formula	space group	method	λ_dip (reflectance) [nm]	reflectivity at the bottom of the spectral dip [%]
cubic HfNi4Al	F-43m	r²SCAN	570	52
La2NiZnC	P4/mmm	r²SCAN	670	55